Simulation summary

LAK gives Ta2MoCN2 [Pm] a density of states N(E) averaged over approximately EF ± 0.4 eV of 0.174 states/eV per atom. r2SCAN gives the (112̄0) facet of rhombohedral Mg₂SSe [R3m] (14.2 Å slab) (remark: doubtful: it includes the strain energy of another functional's geometry) a specific surface energy of 0.59 J m⁻². PBE predicts that a neutral Nb vacancy in NaLiTaNbO6 [R3] (40-atom cell, from the pure elements) has a formation energy E_f of 16.98 eV. PET-OMAD-S (machine-learned potential) gives orthorhombic Pd₂GeSi [Pmc2₁] an enthalpy of formation of -0.56 eV atom⁻¹. PBEsol gives the (101̄0) facet of trigonal Mg₂ZnO₃ [P3̄m1] (7.8 Å slab) a specific surface energy of 2.67 J m⁻². HSE06@PBE predicts that the (10-10) surface of Al6SbP2As3 [P31m] (18.1 Å film) has an EA of 3.57 eV. PBEsol gives the (112̄0) facet of rhombohedral Li₂Si [R3̄m] (4.3 Å slab) a density of states N(E) averaged over approximately EF ± 0.2 eV of 0.275 states/eV per atom. MACE-MPA-0+D3(BJ) (machine-learned potential) gives a neutral S vacancy (site 2 of 4) in MoW3S8 [Imm2] (24-atom cell, from the pure elements) a formation energy E_f of 3.48 eV. r2SCAN gives the (110) surface of chalcopyrite ZnSiP2 [I-42d] (9.5 Å film) an EA of 4.61 eV. PBE predicts that the (110) facet of zinc blende boron monophosphide [F4̄3m] (7.9 Å slab) has an EA of 5.14 eV. Experiment gives bulk HgSe (F-43m) a band gap of 0.0 eV (zero-gap material). PBE gives the (110) facet of zinc blende mercury(II) selenide (6.6 Å slab) a computed Eg (direct) of 0.664 eV. MACE-MPA-0+D3(BJ) (machine-learned potential) gives Ca-site Y (Y_{Ca}) in rhombohedral caesium calcium hydride (CsCaH₃) [R3̄m] ((111) biaxial strain ε∥ = -1% (ordered-cell indexing), 1 of 7 sublattice sites) a ΔE_sub of 0.13 eV. HSE06 gives a 2D form of rhombohedral diantimony tritelluride (Sb₂Te₃) [R3̄m] (1 monolayer) a computed Eg (direct) of 1.237 eV. HSE06@PBE gives a neutral Se-on-Te antisite (Se_{Te}) in a sheet of Al₂TeSe (36 atoms per supercell) a computed largest spacing between adjacent energy levels near the Fermi level of 2.551 eV and a computed electronic gap between occupied and empty levels of 2.551 eV. PBE+D4 predicts that the (110) facet of chalcopyrite-type CuPN₂ (7.7 Å slab) has an EA of 4.22 eV. RPBE predicts that the (112̄0) facet of rhombohedral Sn₂GeSi [R3m] (6.5-Å-thick slab passivated with hydrogen) has an ionisation energy of 4.55 eV. PBE+D3(BJ) predicts that In-site Pb (Pb_{In}) in trigonal InGaSe₂ [P3̄m1] (12.5% Pb doping, -1.2% biaxial strain in the (0001) plane) (remark: doubtful: the moment doesn't fit the electron count, so bands are partly filled on this k-mesh) has a computed electronic gap between occupied and empty levels of 0.000 eV. PBEsol predicts that the (001) surface of rutile VO2 [P42/mnm] (4.1 Å film) has a density of states N(E) averaged over approximately EF ± 0.2 eV of 0.611 states/eV per atom. HSE06@PBE gives a 2D form of Mo₃SeS₅ (remark: doubtful) an ionisation energy of 6.09 eV. rVV10 gives orthorhombic InCr₃O₄Cl₄ [Pmm2] a hole eff. mass (directional harmonic avg.) of 1.058 m_0 and a maximum spin magnetic moment on a single atom of 2.419 μB. HSE06@PBE gives a sheet of Sb2SeTe2 [R3m] (3 layers) (remark: doubtful) an ionisation energy of 4.26 eV. PBEsol predicts that a (110)-oriented film of NiFe (roughly 9 Å in thickness, a {100} face of the cubic parent, outermost iron substituted with ruthenium) has a work function φ of 4.98 eV. PBEsol predicts that the (110) surface of CsCl-type RuSi [Pm-3m] (6.2 Å film) has an average nearest-neighbor distance of 2.484 angstrom, a slab thickness between the outermost nuclei of 4.160 angstrom and a separation of the closest pair of atoms of 2.445 angstrom. PBE0@PBE predicts that the (010) facet of orthorhombic ditantalum pentoxide (Ta₂O₅) [Pmmn] (19.5 Å slab) has an ionisation energy of 7.20 eV.